| Formula | Method | Near-Fermi-level density of states (DOS, window half-width ≈ 0.4 eV) [states/eV per atom] |
|---|---|---|
| geversite (PtSb2) | PBEsol | 0.176 |